DFT (r2SCAN) gives interstitial oxygen in low-density amorphous InGaZnO4 (5.53 g/cm³) (charge -2, as an oxide ion, with O bonded to Ga at 1.80 Å, Zn at 2.07 Å, In at 2.13 Å) (remark: a learned potential made the glass) a largest harmonic vibrational wavenumber with only the defect atoms free to move of 648 cm^-1 and an AIM charge q(O) of that atom of -1.28 e.